polar orthorhombic HfO$_{2}$ (No. 29) with 9.38% of the anions replaced by N and 4.69% of the O sites vacant to balance charge, σ = 0, Hf$_{32}$O$_{55}$N$_{6}$ simulation cell, monodomain, direction 1 = longest axis, direction 3 = +P defined from the fluorite structure
functional: r2SCAN
remark: not checked against measurements
piezoelectric constant e33: -0.21 C/m²
piezoelectric constant e31: -1.09 C/m²
piezoelectric constant e32: -0.93 C/m²
piezoelectric constant e15: -0.05 C/m²
piezoelectric constant e24: 0.69 C/m²

HfO$_{2}$ in the polar orthorhombic Pca2_1 structure doped with Sn at 6.25% of cation sites and containing uncompensated O vacancies at 1.56% of O sites, 0 GPa, Hf$_{30}$Sn$_{2}$O$_{63}$ quasirandom supercell, single configuration, single domain, 1-axis on the long axis, 3-axis on the polarization vector as defined from cubic fluorite
functional: r2SCAN
remark: not checked against measurements
piezoelectric constant e33: -1.30 C/m²
piezoelectric constant e31: -2.23 C/m²
piezoelectric constant e32: -1.63 C/m²
piezoelectric constant e15: -0.37 C/m²
piezoelectric constant e24: 0.57 C/m²

wurtzite Al0.67Sc0.33N with Ga on 33.3% of the cation sites, stress-free, one quasi-random Sc16Al16Ga16N48 cell, single domain
functional: r²SCAN+rVV10
remark: not checked against measurements
piezoelectric constant e33: 2.10 C/m²
piezoelectric constant e31: -0.65 C/m²
piezoelectric constant e15: -0.26 C/m²
piezoelectric constant e31,f of a clamped film: -1.86 C/m²

gadolinium-doped wurtzite GaN (16.7% of cation sites), (0001) monodomain film, in-plane biaxial strain +3%, a single quasi-random Ga$_{40}$Gd$_{8}$N$_{48}$ configuration
functional: r2SCAN
remark: not checked against measurements
piezoelectric constant e33: 1.65 C/m²
piezoelectric constant e31: -0.29 C/m²
piezoelectric constant e15: -0.13 C/m²
piezoelectric constant e31,f of a clamped film: -0.91 C/m²

Cd-substituted polar orthorhombic HfO$_{2}$ with Cd on 9.38% of cation sites and 4.69% of the O sites vacant to compensate it, 0 GPa, Hf$_{29}$Cd$_{3}$O$_{61}$ quasirandom supercell, single configuration, single domain, 1-axis on the long axis, 3-axis on the polarization vector as defined from cubic fluorite
functional: PBEsol
remark: not checked against measurements
piezoelectric constant e33: -1.00 C/m²
piezoelectric constant e31: -0.55 C/m²
piezoelectric constant e32: -1.14 C/m²
piezoelectric constant e15: 0.23 C/m²
piezoelectric constant e24: 0.61 C/m²

wurtzite AlN with Ca on 2.08% of the cation sites and O on 2.08% of the anion sites, stress-free, one quasi-random Al47CaN47O cell, single domain
functional: PBEsol
remark: not checked against measurements
piezoelectric constant e33: 1.63 C/m²
piezoelectric constant e31: -0.65 C/m²
piezoelectric constant e15: -0.35 C/m²
piezoelectric constant e31,f of a clamped film: -1.17 C/m²

wurtzite AlN with Sc on 25% of the cation sites, (0001) film at -1% biaxial strain, one quasi-random Al36Sc12N48 cell, single domain
functional: PBEsol
remark: not checked against measurements
piezoelectric constant e33: 2.03 C/m²
piezoelectric constant e31: -0.77 C/m²
piezoelectric constant e15: -0.35 C/m²
piezoelectric constant e31,f of a clamped film: -1.82 C/m²

wurtzite Al0.75Sc0.25N with La on 16.7% of the cation sites, (0001) film at +1% biaxial strain, one quasi-random Al28Sc12La8N48 cell, single domain
functional: r²SCAN+rVV10
remark: not checked against measurements
piezoelectric constant e33: 2.25 C/m²
piezoelectric constant e31: -0.62 C/m²
piezoelectric constant e15: -0.49 C/m²
piezoelectric constant e31,f of a clamped film: -1.88 C/m²

La-substituted polar orthorhombic Hf$_{0.5}$Zr$_{0.5}$O$_{2}$ with La on 6.25% of cation sites and 1.56% of the O sites vacant to compensate it, biaxially strained (-1%) (001) film, one Hf$_{15}$Zr$_{15}$La$_{2}$O$_{63}$ special quasi-random supercell, monodomain state, direction 1 the long axis and direction 3 the polar axis, with P measured from fluorite
functional: PBEsol
remark: not checked against measurements
piezoelectric constant e33: -1.20 C/m²
piezoelectric constant e31: -1.11 C/m²
piezoelectric constant e32: -1.61 C/m²
piezoelectric constant e15: -0.15 C/m²
piezoelectric constant e24: 0.74 C/m²

Sc-substituted polar orthorhombic Hf$_{0.5}$Zr$_{0.5}$O$_{2}$ with Sc on 12.5% of cation sites and 3.12% of the O sites vacant to compensate it, biaxially strained (0%) (001) film, one Hf$_{14}$Zr$_{14}$Sc$_{4}$O$_{62}$ special quasi-random supercell, monodomain state, direction 1 the long axis and direction 3 the polar axis, with P measured from fluorite
functional: r2SCAN
remark: not checked against measurements; functionals disagree widely
piezoelectric constant e33: -0.57 C/m²

Ca-substituted polar orthorhombic HfO$_{2}$ with Ca on 3.12% of cation sites and 1.56% of the O sites vacant to compensate it, biaxially strained (+1%) (001) film, one Hf$_{31}$CaO$_{63}$ special quasi-random supercell, monodomain state, direction 1 the long axis and direction 3 the polar axis, with P measured from fluorite
functional: r2SCAN
remark: not checked against measurements
piezoelectric constant e33: -1.52 C/m²
piezoelectric constant e31: -2.31 C/m²
piezoelectric constant e32: -1.60 C/m²
piezoelectric constant e15: -0.44 C/m²
piezoelectric constant e24: 0.47 C/m²

polar orthorhombic (Pca21) HfO2 with Ce on 6.25% of the cation sites, (001) film at -3% biaxial strain, one quasi-random Hf30Ce2O64 cell, single domain, axis 1 the long one and 3 along the polarization as counted from fluorite
functional: LDA
remark: not checked against measurements; functionals disagree widely
piezoelectric constant e33: -0.73 C/m²

wurtzite-type Al$_{0.67}$Sc$_{0.33}$N containing Ti at 6.25% of cation sites and charge-balancing cation vacancies at 2.08% of cation sites, fully relaxed, single Al$_{28}$Sc$_{16}$Ti$_{3}$N$_{48}$ SQS, single domain
functional: r²SCAN+rVV10
remark: not checked against measurements
piezoelectric constant e33: 3.04 C/m²
piezoelectric constant e31: -0.76 C/m²
piezoelectric constant e15: -0.14 C/m²
piezoelectric constant e31,f of a clamped film: -3.17 C/m²

wurtzite-type AlN with calcium substituted on 25% and germanium on 25% of the cation sites, fully relaxed, single Al$_{24}$Ca$_{12}$Ge$_{12}$N$_{48}$ SQS, single domain
functional: r2SCAN
remark: not checked against measurements
piezoelectric constant e33: 1.29 C/m²
piezoelectric constant e31: -0.51 C/m²
piezoelectric constant e15: -0.27 C/m²
piezoelectric constant e31,f of a clamped film: -1.03 C/m²

wurtzite ZnO with In on 12.5% of the cation sites and compensating vacancies on 6.25% of the cation sites, stress-free, one quasi-random Zn39In6O48 cell, single domain
functional: PBEsol
remark: not checked against measurements; the gap is narrow, which makes responses unsure
piezoelectric constant e33: 1.37 C/m²
piezoelectric constant e31: -0.43 C/m²
piezoelectric constant e15: -0.38 C/m²
piezoelectric constant e31,f of a clamped film: -1.19 C/m²

scandium-doped wurtzite AlN (16.7% of cation sites), (0001) monodomain film, in-plane biaxial strain -3%, a single quasi-random Al$_{40}$Sc$_{8}$N$_{48}$ configuration
functional: r²SCAN+rVV10
remark: not checked against measurements
piezoelectric constant e33: 1.22 C/m²
piezoelectric constant e31: -0.79 C/m²
piezoelectric constant e15: -0.52 C/m²
piezoelectric constant e31,f of a clamped film: -1.22 C/m²

Sc-substituted polar orthorhombic HfO$_{2}$ with Sc on 6.25% of cation sites and 1.56% of the O sites vacant to compensate it, biaxially strained (+2%) (111) film, one Hf$_{30}$Sc$_{2}$O$_{63}$ special quasi-random supercell, monodomain state, direction 1 the long axis and direction 3 the polar axis, with P measured from fluorite
functional: LDA
remark: not checked against measurements
piezoelectric constant e33: -1.17 C/m²
piezoelectric constant e31: -1.68 C/m²
piezoelectric constant e32: -1.41 C/m²
piezoelectric constant e15: -0.23 C/m²
piezoelectric constant e24: 0.76 C/m²

polar Pca2₁ phase of Hf$_{0.5}$Zr$_{0.5}$O$_{2}$ with 12.5 cat.% Ce, biaxially strained (+2%) (111) film, one Hf$_{14}$Zr$_{14}$Ce$_{4}$O$_{64}$ special quasi-random supercell, monodomain state, direction 1 the long axis and direction 3 the polar axis, with P measured from fluorite
functional: LDA
remark: not checked against measurements
piezoelectric constant e33: -1.40 C/m²
piezoelectric constant e31: -1.49 C/m²
piezoelectric constant e32: -1.39 C/m²
piezoelectric constant e15: -0.18 C/m²
piezoelectric constant e24: 0.75 C/m²

indium-doped wurtzite AlN (8.33% of cation sites), (0001) monodomain film, in-plane biaxial strain -2%, a single quasi-random Al$_{44}$In$_{4}$N$_{48}$ configuration
functional: r2SCAN
remark: not checked against measurements
piezoelectric constant e33: 1.07 C/m²
piezoelectric constant e31: -0.69 C/m²
piezoelectric constant e15: -0.46 C/m²
piezoelectric constant e31,f of a clamped film: -0.97 C/m²

wurtzite AlN with Ca on 8.33% of the cation sites and Si on 8.33% of the cation sites, (0001) film at -3% biaxial strain, one quasi-random Al40Ca4Si4N48 cell, single domain
functional: r2SCAN
remark: not checked against measurements
piezoelectric constant e33: 0.90 C/m²
piezoelectric constant e31: -0.65 C/m²
piezoelectric constant e15: -0.60 C/m²
piezoelectric constant e31,f of a clamped film: -0.91 C/m²

lanthanum-doped wurtzite Al$_{0.75}$Sc$_{0.25}$N (2.08% of cation sites), fully relaxed, single Al$_{35}$Sc$_{12}$LaN$_{48}$ SQS, single domain
functional: LDA
remark: not checked against measurements
piezoelectric constant e33: 2.46 C/m²
piezoelectric constant e31: -0.76 C/m²
piezoelectric constant e15: -0.37 C/m²
piezoelectric constant e31,f of a clamped film: -2.17 C/m²

scandium-doped wurtzite GaN (33.3% of cation sites), (0001) monodomain film, in-plane biaxial strain -2%, a single quasi-random Ga$_{32}$Sc$_{16}$N$_{48}$ configuration
functional: LDA
remark: not checked against measurements
piezoelectric constant e33: 1.14 C/m²
piezoelectric constant e31: -0.65 C/m²
piezoelectric constant e15: -0.40 C/m²
piezoelectric constant e31,f of a clamped film: -1.20 C/m²

wurtzite GaN with Sc on 16.7% of the cation sites, (0001) film at -3% biaxial strain, one quasi-random Ga40Sc8N48 cell, single domain
functional: r²SCAN+rVV10
remark: not checked against measurements
piezoelectric constant e33: 0.57 C/m²
piezoelectric constant e31: -0.68 C/m²
piezoelectric constant e15: -0.48 C/m²
piezoelectric constant e31,f of a clamped film: -0.87 C/m²

wurtzite-type AlN with calcium substituted on 12.5% and titanium on 12.5% of the cation sites, fully relaxed, single Al$_{36}$Ca$_{6}$Ti$_{6}$N$_{48}$ SQS, single domain
functional: PBEsol
remark: not checked against measurements
piezoelectric constant e33: 1.79 C/m²
piezoelectric constant e31: -0.57 C/m²
piezoelectric constant e15: -0.31 C/m²
piezoelectric constant e31,f of a clamped film: -1.41 C/m²

wurtzite-type AlN with calcium substituted on 8.33% and hafnium on 8.33% of the cation sites, (0001) monodomain film, in-plane biaxial strain +3%, a single quasi-random Al$_{40}$Ca$_{4}$Hf$_{4}$N$_{48}$ configuration
functional: PBEsol
remark: not checked against measurements
piezoelectric constant e33: 2.72 C/m²
piezoelectric constant e31: -0.56 C/m²
piezoelectric constant e15: -0.16 C/m²
piezoelectric constant e31,f of a clamped film: -2.14 C/m²

wurtzite-type AlN with zinc substituted on 8.33% and titanium on 8.33% of the cation sites, (0001) monodomain film, in-plane biaxial strain -1%, a single quasi-random Al$_{40}$Zn$_{4}$Ti$_{4}$N$_{48}$ configuration
functional: PBEsol
remark: not checked against measurements
piezoelectric constant e33: 1.59 C/m²
piezoelectric constant e31: -0.68 C/m²
piezoelectric constant e15: -0.36 C/m²
piezoelectric constant e31,f of a clamped film: -1.25 C/m²

antimony-doped wurtzite GaN (25% of cation sites), fully relaxed, single Ga$_{36}$Sb$_{12}$N$_{48}$ SQS, single domain
functional: PBEsol
remark: not checked against measurements; the gap is narrow, which makes responses unsure; functionals disagree widely
piezoelectric constant e33: -0.45 C/m²

o-HfO$_{2}$ (Pca2₁, polar) with 3.12% of O sites vacant and uncompensated, film orientation: (001), biaxial strain: 0%, cell: Hf$_{32}$O$_{62}$, single domain, long axis: 1, polarization direction (fluorite reference): 3
functional: PBEsol
remark: not checked against measurements
piezoelectric constant e33: -1.59 C/m²
piezoelectric constant e31: -1.37 C/m²
piezoelectric constant e32: -1.37 C/m²
piezoelectric constant e15: -0.18 C/m²
piezoelectric constant e24: 0.70 C/m²

wurtzite-type AlN with boron substituted on 8.33% and lanthanum on 8.33% of the cation sites, fully relaxed, single Al$_{40}$B$_{4}$La$_{4}$N$_{48}$ SQS, single domain
functional: HSE06
remark: not checked against measurements
piezoelectric constant e33: 1.69 C/m²
piezoelectric constant e31: -0.50 C/m²
piezoelectric constant e15: -0.44 C/m²
piezoelectric constant e31,f of a clamped film: -1.12 C/m²

polar orthorhombic (Pca21) Hf0.5Zr0.5O2, (001) film at -2% biaxial strain, one quasi-random Hf16Zr16O64 cell, single domain, axis 1 the long one and 3 along the polarization as counted from fluorite
functional: r2SCAN
remark: not checked against measurements
piezoelectric constant e33: -0.71 C/m²
piezoelectric constant e31: -1.02 C/m²
piezoelectric constant e32: -1.66 C/m²
piezoelectric constant e15: -0.08 C/m²
piezoelectric constant e24: 0.82 C/m²

wurtzite-type AlN containing Hf at 6.25% of cation sites and charge-balancing cation vacancies at 2.08% of cation sites, (0001) monodomain film, in-plane biaxial strain -1%, a single quasi-random Al$_{44}$Hf$_{3}$N$_{48}$ configuration
functional: r²SCAN+rVV10
remark: not checked against measurements
piezoelectric constant e33: 1.49 C/m²
piezoelectric constant e31: -0.62 C/m²
piezoelectric constant e15: -0.40 C/m²
piezoelectric constant e31,f of a clamped film: -1.09 C/m²

polar orthorhombic (space group No. 29, Pca2_1) Hf$_{0.5}$Zr$_{0.5}$O$_{2}$ containing Nb on 12.5% of cation sites and compensating cation-site vacancies on 3.12% of cation sites, 0 GPa, Zr$_{14}$Hf$_{13}$Nb$_{4}$O$_{64}$ quasirandom supercell, single configuration, single domain, 1-axis on the long axis, 3-axis on the polarization vector as defined from cubic fluorite
functional: LDA
remark: not checked against measurements
piezoelectric constant e33: -1.50 C/m²
piezoelectric constant e31: -1.50 C/m²
piezoelectric constant e32: -1.52 C/m²
piezoelectric constant e15: -0.20 C/m²
piezoelectric constant e24: 0.63 C/m²